NiPt<sub>4</sub>La (space group #191) by DFT-HSE06 → calculated E<sub>g</sub> 0.00 eV
CdPtGe (space group Pnma) by OFR2 → calculated E<sub>g</sub> 0.00 eV
Sr<sub>2</sub>CN<sub>2</sub>F<sub>2</sub> (space group #164) by GW (G0W0@r2SCAN) → calculated E<sub>g</sub> 5.81 eV
AgAl3 (space group P4/nmm), (100) surface, 7.2 Å film by HISS → calculated E<sub>g</sub> 0.00 eV
TaHf<sub>2</sub>C<sub>2</sub>N (space group #156) by DFT-HSE06 → calculated E<sub>g</sub> 0.00 eV
Al<sub>2</sub>InN<sub>3</sub> (space group #9), (0 1 0) slab, 14.6 Å thick film by DFT-HSE06 → calculated E<sub>g</sub> 2.62 eV
Sc3NiAl3Si2 (space group P-62m), (10-10) surface, 11.3 Å film by DFT-HSE06 → calculated E<sub>g</sub> 0.00 eV
Bi$_2$SSb$_2$SeTe$_4$, 2D sheet by DFT-PBEsol → calculated E<sub>g</sub> 0.70 eV
NbTaN (space group #11) by DFT-HSE06 → calculated E<sub>g</sub> 0.00 eV
In2SbAsS6Se2 (space group P1) by DFT-PBEsol → calculated E<sub>g</sub> 1.46 eV
Ag<sub>4</sub>Pd<sub>2</sub>Ni<sub>2</sub>Mg (space group #71) by DFT-PBEsol → calculated E<sub>g</sub> 0.00 eV
CdSn5Se6 (space group C2/m), (010) surface, 12.5 Å film by HISS → calculated E<sub>g</sub> 1.34 eV
TiZr<sub>2</sub>S<sub>4</sub>Se<sub>2</sub> (space group #8), 2D sheet, number of layers: 1 by optB88-vdW → calculated E<sub>g</sub> 0.53 eV
monoclinic CsTaP₂O₈ (space group #12) by DD-PBE0 → calculated E<sub>g</sub> 6.70 eV
PtGeTe (space group Pca21), (010) surface, 12.6 Å film by rev-vdW-DF2 → calculated E<sub>g</sub> 0.00 eV
Hf<sub>6</sub>C<sub>3</sub>N<sub>2</sub>O (space group #12), (1 0 0) slab, 13.7 Å thick film by DFT-HSE06 → calculated E<sub>g</sub> 0.00 eV
ZrTi2GeO8 (space group Cmm2), (100) surface, 9.7 Å film by DFT-HSE06 → calculated E<sub>g</sub> 2.95 eV
In<sub>3</sub>P<sub>2</sub>As (space group #119) by DFT-HSE06 → calculated E<sub>g</sub> 1.02 eV
Pb<sub>3</sub>MgS<sub>3</sub>Se (space group #8), (0 1 0) slab, 8.2 Å thick film by DFT-r2SCAN → calculated E<sub>g</sub> 1.82 eV
FeSi (iron monosilicide), thin (110)-oriented layer, ca. 14 Å thick, outermost iron exchanged for osmium by DFT (LDA) → calculated E<sub>g</sub> 0.00 eV
Rh<sub>2</sub>LaSi<sub>2</sub>N (space group #139), (1 0 0) slab, 4.0 Å thick film by DFT-PBEsol → calculated E<sub>g</sub> 0.00 eV
AgBrCl (space group #11) by rVV10 → calculated E<sub>g</sub> 0.00 eV
MoPAs (space group #36), (0 1 0) slab, 17.2 Å thick film by DFT-r2SCAN → calculated E<sub>g</sub> 0.00 eV
PtMo<sub>2</sub>C (space group #164), (10-10) slab, 10.0 Å thick film by v2-sregTM → calculated E<sub>g</sub> 0.00 eV